At the HSE06 level, tetragonal Hg₃Sn₃Se₅Te in #99 shows a theoretical band gap of 0.00 eV. According to r2SCAN0, triclinic Al₂Cu₂Se₂TeS in #1 has a theoretical band gap of 3.09 eV. At the HSE06 level, trigonal In₃GaN₃As in #156 shows a theoretical band gap of 0.00 eV. According to GW (G₀W₀@r2SCAN), monoclinic C₁₀H₁₀Br₆IN₂P in #12 has a theoretical band gap of 3.04 eV.